Calculated properties

| Formula | Symmetry | System | Theory | Remark | Result |
|---|---|---|---|---|---|
| Al6Ge5 | R-3c | - | PBEsol+D3(BJ) | - | computed widest DOS gap near the Fermi level EF 0.373 eV; computed HOMO-LUMO energy gap ΔEHL 0.373 eV |
| Cd2SnO4 | Pbam | H substituting for O (4-fold site), 1 in 16 | DFT-HSE06 | - | computed widest DOS gap near the Fermi level EF 2.455 eV; computed HOMO-LUMO energy gap ΔEHL 0.000 eV |
| β-Y2Si2O7 | C2/m | palladium incorporated on the yttrium sublattice, substitution level 1/6 | DFT-HSE06 | - | computed widest DOS gap near the Fermi level EF 2.741 eV; computed HOMO-LUMO energy gap ΔEHL 2.439 eV; total spin moment ms of the cell 1 μ_B; largest atomic spin magnetic moment 0.650 μ_B |
| Cd3Mg2S3Se2 | Imm2 | arsenic incorporated on the sulfur sublattice (site 2 of 3), substitution level 1/9 | DFT (LDA) | - | computed widest DOS gap near the Fermi level EF 0.831 eV; computed HOMO-LUMO energy gap ΔEHL 0.000 eV |
| AlBiF6 | R-3 | neutral bismuth vacancy, 32 atoms/cell | DFT-HSE06 | - | computed widest DOS gap near the Fermi level EF 5.232 eV; computed HOMO-LUMO energy gap ΔEHL 0.772 eV; total spin moment ms of the cell 3 μ_B; largest atomic spin magnetic moment 0.180 μ_B |
| Ca4O3F2 | C2/m | N substituting for O (6-fold site), 1 in 9 | DFT (LDA) | doubtful | computed widest DOS gap near the Fermi level EF 2.921 eV |
| Rb2NiF4 | I4/mmm | neutral Rb vacancy, 28-atom cell | DFT-r2SCAN | - | computed widest DOS gap near the Fermi level EF 2.775 eV; computed HOMO-LUMO energy gap ΔEHL 0.000 eV |
| VY2AsO8 | I-4m2 | neutral yttrium vacancy (site 1 of 2), 36 atoms/cell | DFT-HSE06 | - | computed widest DOS gap near the Fermi level EF 2.837 eV; computed HOMO-LUMO energy gap ΔEHL 0.000 eV; total spin moment ms of the cell 3 μ_B; largest atomic spin magnetic moment 0.450 μ_B |
| Ga2Ca3O6 | I4/mmm | nitrogen incorporated on the oxygen sublattice (2-fold site), 8.33% N doping | DFT-HSE06 | doubtful: the cell isn't fully relaxed | computed widest DOS gap near the Fermi level EF 1.499 eV; computed HOMO-LUMO energy gap ΔEHL 1.499 eV; total spin moment ms of the cell 1 μ_B; largest atomic spin magnetic moment 0.645 μ_B |
| In3GaN4 | P3m1 | - | rSCAN | - | computed widest DOS gap near the Fermi level EF 0.289 eV; computed HOMO-LUMO energy gap ΔEHL 0.289 eV |
| CaMg3O4 | Cmmm | - | DFT-r2SCAN | - | computed widest DOS gap near the Fermi level EF 4.968 eV; computed HOMO-LUMO energy gap ΔEHL 4.968 eV |
| AlLuB2O6 | R-3 | cadmium incorporated on the aluminum sublattice, substitution level 1/4 | DD-PBE0 | - | computed widest DOS gap near the Fermi level EF 6.901 eV; computed HOMO-LUMO energy gap ΔEHL 0.000 eV; total spin moment ms of the cell 1 μ_B; largest atomic spin magnetic moment 0.107 μ_B |